DFT results

Nb3PS3 (space group P6_3/m, no. 176) | r²SCAN | enthalpy of formation: -1.22 eV atom⁻¹
Ba2BF7 (space group I-4m2, no. 119) | GGA-PBEsol | enthalpy of formation: -3.46 eV atom⁻¹
GdTiN2 (space group R-3m) | GGA-PBE | enthalpy of formation: -1.53 eV atom⁻¹
NiTeO3·H2O (space group Cc, no. 9) | r²SCAN+U | enthalpy of formation: -1.16 eV atom⁻¹
CoFeMnGe2 (space group Pmma, no. 51) | r²SCAN | enthalpy of formation: -0.08 eV atom⁻¹
VMnFe3Al3 (space group P4/nmm) | r²SCAN | enthalpy of formation: -0.24 eV atom⁻¹
EuSn (space group Cmcm) | r²SCAN | enthalpy of formation: -0.81 eV atom⁻¹
Zr3B2S2 (space group P-6m2, no. 187) | r²SCAN | enthalpy of formation: -1.48 eV atom⁻¹
Sr2Cd (space group I4/mmm) | r²SCAN | enthalpy of formation: -0.24 eV atom⁻¹
Mn3TeO6 (space group R-3, no. 148) | r²SCAN+rVV10 | enthalpy of formation: -1.73 eV atom⁻¹
AgCs2As2O7 (space group Cm, no. 8) | r²SCAN | enthalpy of formation: -1.38 eV atom⁻¹
TeO2 (space group Pna21) | r²SCAN | enthalpy of formation: -1.01 eV atom⁻¹ [lab value: TeO2 (P41212): formation enthalpy = -321.7 kJ/mol (298 K)]